1. monoclinic Ba24Sr11CuO36 (No. 6): r²SCAN0 mean atomic volume 19.6 Å³ per atom
2. monoclinic Y2Zr2N3 (No. 12), (31-1) slab: DFT-r2SCAN (remark: on (31−1), O next to Y and Zr, H to N, Y and Zr) r2SCAN E_act for H2O_ads dissociation 0.11 eV
3. monoclinic MgMnO(PO4) (No. 9): r²SCAN+U total magnetic moment per atom 0.00 Bohr magnetons per atom
4. tetragonal TaIr3Al2 (No. 123), (001) slab: DFT-r2SCAN surface energy per unit area 2.81 J m-2
5. orthorhombic NaNbO3 (No. 33), (010) slab: DFT-r2SCAN surface energy per unit area 1.11 J m-2
6. HgCd2Te2Se (Cmc21): r²SCAN+rVV10 hydrogenic donor binding energy 4.5 meV, effective donor Bohr radius a_D 120.5 Å, total (electronic + ionic) dielectric constant ε_0 for screening of a point charge 13.2
7. tetragonal BaTl8 (No. 139), (001) slab: r²SCAN+rVV10 workfunction 3.48 eV
8. trigonal Sr2PdSn6 (No. 164): DFT-r2SCAN total magnetic moment per atom 0.00 Bohr magnetons per atom